Simulation summary

Within r²SCAN, Ca2TaWN5 in Cmc21 is found to have a modulus of rigidity (G) of 48.0 GPa, an elastic modulus of 115 GPa, a Poisson's ratio ν of 0.19, a ρ of 7.09 g/cc, a B of 51.1 GPa and a universal anisotropic index of 3.9. Within r2SCAN+rVV10, KPdHCl6 in P-1 is found to have an average net Bader charge per K atom of 0.89 e, an average net Bader charge per Pd atom of 1.03 e, an average net Bader charge per H atom of 0.43 e and an average net Bader charge per Cl atom of -0.39 e. Within r²SCAN, BaAu4Al in C2/m is found to have an average volume of barium atoms by Bader partitioning of 26.1 Å^3, an average volume of gold atoms by Bader partitioning of 26.3 Å^3 and an average volume of aluminum atoms by Bader partitioning of 6.5 Å^3. Within r²SCAN, Pd3Bi in Pmmn is found to have an optical reflectivity R at 450 nm of 53 %, an optical reflectivity R at 550 nm of 58 %, an optical reflectivity R at 633 nm of 61 % and an optical reflectivity R at 650 nm of 60 %. Ca2Ir4Ge3Si in P-4m2 was studied in r²SCAN, where its Fermi-level DOS projected onto Ca 3d orbitals (per eV per Ca atom) equals 0.29, its Fermi-level DOS projected onto Ir 5d orbitals (per eV per Ir atom) equals 0.39, its Fermi-level DOS projected onto Ge 4s orbitals (per eV per Ge atom) equals 0.052, its Fermi-level DOS projected onto Ge 4p orbitals (per eV per Ge atom) equals 0.29 and its Fermi-level DOS projected onto Si 3p orbitals (per eV per Si atom) equals 0.41. Within r²SCAN, BaMgSbF7 in P21/c is found to have a per-atom electron population of the occupied F(2p) states of 5.7 and an occupied F 2p band center relative to the valence band maximum of -3.16 eV. K2Ag2TeSe4 in C2/m was studied in r2SCAN+rVV10, where its Fermi-level DOS projected onto Ag 4d orbitals (per eV per Ag atom) equals 0.069, its Fermi-level DOS projected onto Te 5s orbitals (per eV per Te atom) equals 0.00, its Fermi-level DOS projected onto Te 5p orbitals (per eV per Te atom) equals 0.082 and its Fermi-level DOS projected onto Se 4p orbitals (per eV per Se atom) equals 0.16. Within r²SCAN, SrCaPt2Zn2 in P-3m1 is found to have a plasma energy of 5.02 eV, an RMS Fermi velocity of 7.94 ×10⁵ m/s, an electrical resistivity times electron MFP of 16.3 ×10⁻¹⁶ Ω m², a minimum plasma frequency of 3.07 eV, a maximum plasma energy ħω_p of 5.76 eV and a product of resistivity and electron mean free path along the most favourable axis of 13.1 ×10⁻¹⁶ Ω m². Within r²SCAN, Hf2TiRh in P4/mmm is found to have a theoretical Eg^SOC of 0.00 eV. Mg2IrAl3 in P63/mmc was studied in r²SCAN, where its Vzz at the Mg nucleus equals 0.44 ×10²¹ V/m², its EFG asymmetry (Mg) equals 0.00, its Mg NQCC (absolute value) equals 2.12 MHz, its position of the highest-frequency peak in the magnesium NQR spectrum equals 0.635 MHz, its Vzz at the Al nucleus equals 2.60 ×10²¹ V/m² and its EFG asymmetry (Al) equals 0.56. Within HSE06, Na2Cu2TiTe4 in C2/m is found to have a theoretical bandgap energy of 0.00 eV. Sc4Sb2TeSe in P2/m was studied in r²SCAN, where its average volume of scandium atoms by Bader partitioning equals 12.2 Å^3, its average volume of antimony atoms by Bader partitioning equals 37.7 Å^3, its average volume of tellurium atoms by Bader partitioning equals 37.4 Å^3 and its average volume of selenium atoms by Bader partitioning equals 32.3 Å^3.